Calculations on the gas-phase dissociative ionization e⁻ + BH(OiPr) → BH + OiPr⁺ (rearranged) + 2 e⁻ with ωB97M-V//ωB97X-D3(BJ) (remark: not checked against measurements) yield a thermodynamic threshold energy at 0 K of 10.65 eV.
Calculations on DB_Si (Ge2Si back-bond configuration) near the Si₀.₇₅Ge₀.₂₅(001)/SiO₂/HfO₂ interface (Si₀.₇₅Ge₀.₂₅ at the in-plane lattice constant of Si) (0.6 Å into the Si0.75Ge0.25 from interface 4, the lower (001) face of Si0.75Ge0.25 against SiO2, total charge 0, reaction: Si-H + HF → Si-F + H2) with hybrid DFT (HSE06) (remark: one path at one site in one model; the products have a lower arrangement; not checked against measurements) yield an energy of the transition state relative to the final state of 1.87 eV and a ΔE = E_final − E_initial of -0.14 eV.
Calculations on the band of the Al-O stretch of OH bonded to two Al (mixed with the motion of the slab's own bonds; one mode per cell) at the reacting site after the step O-H* + SiMe2(NMe2)2 → O-SiMe2(NMe2)* + HNMe2 on hydroxylated α-Al₂O₃(0001) (15.3 bridging OH/nm²) (1.4 nm² cell) with DFT (PBEsol) (remark: the product may have lower forms) yield an average length of the stretching bonds of 1.822 Å.
Calculations on SiH₃(NiPr₂) adsorbate on the clean (110) surface of tungsten (coverage 0.88 per nm², intact) with rev-vdW-DF2 (remark: partly dissociated, with a bond stretched by over 18%; at best metastable, as a reacted form is lower in r2SCAN+rVV10) yield a shortest adsorbate–surface Si–W distance of 2.50 Å.
With harmonic transition-state theory on rev-vdW-DF2, we obtain for MoO(NH)* decomposition to Mo(NH)* + O* over Mo/N-terminated β-Mo₂N(001) (remark: this method missed its lab check on barriers; the saddle has no imaginary mode on a rigid slab) a log10 of the forward rate constant in s⁻¹ at 200 °C of -9.2, a log10 of the forward rate constant in s⁻¹ at 300 °C of -5.3 and a log10 of the forward rate constant in s⁻¹ at 400 °C of -2.6.
Calculations on the reaction Ru(tmm)(CO)3 → Ru(tmm)(CO)2* + CO (Ru(tmm)(CO)3 = tricarbonyl(trimethylenemethane)ruthenium) at a full inhibitor layer of HCOOH (bound by HCOOH + NH2* → CHO2* + NH3; 4.3 per nm²) on a-Si₃N₄ slab terminated by NH₂ (4.3 nm⁻²) and NH (4.3 nm⁻²) (1.16 nm² cell, gas at 10 Pa) with transition-state theory on rev-vdW-DF2//r2SCAN+rVV10 (remark: not checked against measurements; an unconfirmed saddle; its edge-sharing tetrahedra may be unusually reactive; one patch of a glass that a learned potential made; the slab has a lower form; with estimated vibrations) yield a log10 of net reaction events per site per second at 150 °C, disregarding competing reactions of -15.3, a log10 of net reaction events per site per second at 250 °C, disregarding competing reactions of -12.4 and a log10 of net reaction events per site per second at 350 °C, disregarding competing reactions of -10.4.
With HSE06-D3(BJ)//r2SCAN+rVV10, we obtain for the reaction HfCl4 → HfCl3* + Cl* at a full inhibitor layer of butanethiol (bound by BuSH + OH* → C4H9S* + H2O; 5.2 per nm²) on amorphous InGaZnO4 with 6.9 OH per nm² (1.16 nm² cell) (remark: not checked against measurements; a surface atom is drawn up, over an unknown barrier; in the adsorbed product the ligand only bridges to the surface; one patch of a glass that a learned potential made; the slab has a lower form) a final-state energy with products adsorbed, relative to reactants at infinite separation of -0.47 eV.
Calculations on gaseous SiI2 (name: diiodosilylene) with r2SCAN-D4//ωB97X-D3(BJ) yield an IE_ad of 8.46 eV.
Calculations on Li on Zr's site in monoclinic ZrO2 (space group P21/c) (in its lowest form at each charge) with hybrid DFT (HSE06) (remark: not checked against measurements) yield an E_f(strained) − E_f(unstrained) for q = -1 at EF = E_VBM, hydrostatic ΔV/V0 = -1.5% of 28 meV, an E_f(strained) − E_f(unstrained) for q = -1 at EF = E_VBM, hydrostatic ΔV/V0 = +1.5% of 10 meV, a formation enthalpy change of the defect in charge state -1 with -2% equibiaxial strain in the (001) plane, Fermi energy at the valence-band edge of 22 meV, a ΔEf (q = -1, EF = E_VBM) at -1% strain under uniaxial stress along [100] of 80 meV and a ΔEf (q = -1, EF = E_VBM) at +1% strain under uniaxial stress along [100] of -76 meV.
With HSE06 at r2SCAN's lattice, we obtain for a substitutional S impurity next to interstitial O in c-Si (charge +1, C1 symmetry, local vibrational mode: the 2nd highest of 2, mainly a stretch of Si-O) a harmonic vibrational frequency (64-site supercell, single k-point) of 652 cm⁻¹.
Calculations on CH₃CO_ads → CH₃C_ads + O_ads on aluminum-terminated RuAl(100) with RPBE//rev-vdW-DF2 yield an activation barrier relative to the adsorbed reactant of 0.89 eV.
With PBEsol on rescaled r2SCAN geometries (VASP), we obtain for Nb on Al's site at the coherent twin boundary on (111) in Al3Sc (space group Pm-3m) (a mirror twin) (remark: not checked against measurements; the reference site may not be converged) an E_seg at the site nearest the fault plane, negative for binding of -0.033 eV and an E_seg at the most stable site near the fault, negative for binding of -0.063 eV.